Ba14Ir3Au6 [P3m1]
functional: DFT-r2SCAN
states at Fermi level with spin-orbit coupling: 0.61 per eV per atom

MnRu5Ir6 [Cmmm]
functional: DFT-r2SCAN
states at Fermi level with spin-orbit coupling: 0.89 per eV per atom
cohesive energy with spin-orbit coupling: 6.09 eV/atom

Rh5Ir [P4/mmm]
functional: DFT-r2SCAN
states at Fermi level with spin-orbit coupling: 1.18 per eV per atom
cohesive energy with spin-orbit coupling: 5.46 eV/atom

MnRhIr3 [Cm]
functional: DFT-r2SCAN
states at Fermi level with spin-orbit coupling: 0.82 per eV per atom
cohesive energy with spin-orbit coupling: 5.72 eV/atom